Computed values

| formula | symmetry | theory | calculated energy band gap [eV] |
|---|---|---|---|
| tetragonal Pb2OTe | No. 115 | DFT (LDA) | 0.00 |
| MgCO3 | Pnma | DFT (LDA) | 4.33 |